Simulation summary

## ScHf2Zr3N6 (space group C2/m)
PET-OMAD-S (machine-learned potential) results
bulk modulus B0: 246 GPa

## NbFeP (space group Pnma)
r2SCAN results
bulk modulus B0: 265 GPa

## Co4 Cu1 Fe1 Pd6 (space group Pmm2)
EAM (force field) results
bulk modulus B0: 182 GPa

## Bi2 O6 Sc1 Y1 (space group P1)
SevenNet-0 (machine-learned potential) results
bulk modulus B0: 105 GPa

## Ag3 As1 K3 Sb1 (space group R3m)
SevenNet-0+D3(BJ) (machine-learned potential) results
bulk modulus B0: 24 GPa

## Ca1 N6 Y3 Zr2 (space group C2/m)
PET-OMAD-S (machine-learned potential) results
bulk modulus B0: 187 GPa

## RuRhPt2Co2Al6 (space group I4mm)
SevenNet-0 (machine-learned potential) results
bulk modulus B0: 189 GPa

## Sc1 Si1 Te5 Y4 (space group C2/m)
MACE-MPA-0 (machine-learned potential) results
bulk modulus B0: 47 GPa

## Bi3 Cu4 Ge2 Hf4 Sb1 Si2 (space group Fmm2)
PET-OMat-S (machine-learned potential) results
bulk modulus B0: 89 GPa

## K1 Te4 Y1 (space group P4/nbm)
PBEsol results
bulk modulus B0: 29 GPa

## O1 Sc4 (space group Cmce)
MACE-MPA-0 (machine-learned potential) results
bulk modulus B0: 83 GPa

## Ir2 La1 Sb1 Sn1 (space group P4/nmm)
PBEsol results
bulk modulus B0: 145 GPa

## Ni4 Pt1 Zr1 (space group F4̄3m)
EAM (force field) results
bulk modulus B0: 190 GPa

## Ag1 O2 Rb5 S1 (space group P4/mmm)
PBEsol results
bulk modulus B0: 24 GPa

## C4 Ge1 S2 Si1 Ti8 (space group Imm2)
SevenNet-l3i5 (machine-learned potential) results
bulk modulus B0: 155 GPa

## Mo1 N3 Ta2 (space group P6̄2m)
PBEsol results
bulk modulus B0: 333 GPa